Calculated properties

[GGA-PBEsol] Ca2Pd2Ag (C2/m), Cd substituting for Ag, 1 in 6 (remark: doubtful: it relaxed to a cell whose proportions differ from the given one's by over 8%): substitution energy = -0.33 eV
[GGA-PBEsol] SrBi2Al2O7 (R32), Pb substituting for Bi, 1 in 8: substitution energy = 1.65 eV
[HSE] monoclinic silver selenite (P2_1/c, no. 14), point defect Sb_Se, 1 out of 8 (remark: doubtful: two programs disagree under PBEsol): substitution energy = 0.49 eV
[PET-MAD-S 1.6 (machine-learned potential)] tetragonal Ca2MgPd4Sb3 (P-4m2, no. 115), point defect Cd_Ca, 1 out of 8: substitution energy = 2.64 eV
[r²SCAN] tetragonal Ba4SrCa3 (P4/mmm, no. 123), point defect Zr_Sr, 1 out of 4: substitution energy = 2.24 eV
[r²SCAN] stannite-type copper cadmium tin selenide, point defect Pb_Cu, 1 out of 8: substitution energy = 1.02 eV
[r²SCAN] tetragonal Ti4Nb4Rh (I4/mmm, no. 139), point defect Ta_Nb, 1 out of 12: substitution energy = 0.10 eV
[r²SCAN] orthorhombic MgCd2HgTe4 (Amm2, no. 38), point defect In_Cd, 1 out of 8: substitution energy = 0.96 eV
[MACE-MPA-0 (machine-learned potential)] IrIn6 (P4/mmm), Cu substituting for Ir, 1 in 4: substitution energy = 0.59 eV
[GGA-PBEsol] Ti2AlN (P63/mmc), Co substituting for Ti, 1 in 16: substitution energy = 2.70 eV
[r²SCAN] Sr3V2O8 (R-3m), P substituting for O (5-fold site), 1 in 32: substitution energy = 6.46 eV
[DFT-LDA] Co2AuSi4 (R-3m), Ga substituting for Si (10-fold site), 1 in 16 (remark: doubtful: it includes the strain energy of another functional's geometry): substitution energy = 0.83 eV
[PET-MAD-S 1.6 (machine-learned potential)] CaMgNi2In4 (Amm2), Cd substituting for Ca, 1 in 4: substitution energy = 1.49 eV
[HSE] purple plague (AuAl2) (Fm-3m), Mg substituting for Al, 1 in 32 (remark: doubtful): substitution energy = 0.11 eV
[GGA-PBEsol] monoclinic lithium triniobate (Cm, no. 8), point defect Mg_Li, 1 out of 4: substitution energy = -0.99 eV
[GGA-PBEsol] trigonal Mg3IrGa3Ge2 (P31m, no. 157), point defect Sb_Ge, 1 out of 6: substitution energy = 0.09 eV
[SevenNet-0 (machine-learned potential)] orthorhombic HfTi7C2N2 (Pmm2, no. 25), point defect O_N (next to 2 Hf and 4 Ti), 1 out of 6: substitution energy = -0.35 eV
[r²SCAN+rVV10] tetragonal RuIrCu2Al8 (P422, no. 89), point defect Ag_Cu (next to 8 Al and 2 Ru), 1 out of 8: substitution energy = 1.14 eV
[MACE-MPA-0 (machine-learned potential)] tetragonal Ba2LaAu (P4mm, no. 99), point defect Ga_Au, 1 out of 8: substitution energy = 0.62 eV
[r²SCAN-L] TiHf2C2N (P3m1), P substituting for C (next to 3 Hf and 3 Ti), 1 in 8 (remark: doubtful: it includes the strain energy of another functional's geometry): substitution energy = 1.10 eV
[HSE] rhombohedral ZnInPS (R3m, no. 160), point defect Ag_Zn, 1 out of 7 (remark: doubtful: it includes the strain energy of another functional's geometry): substitution energy = 2.03 eV
[r²SCAN] tetragonal TiV5Pd2 (P-4m2, no. 115), point defect Sc_Ti, 1 out of 4: substitution energy = 0.71 eV
[r²SCAN+SOC] tetragonal ZrWN (P4/nmm, no. 129), point defect P_N, 1 out of 8: substitution energy = 1.78 eV
[DFT-LDA] rhombohedral La8As3P3N (R-3m, no. 166), point defect S_P, 1 out of 6 (remark: doubtful: it includes the strain energy of another functional's geometry): substitution energy = -1.70 eV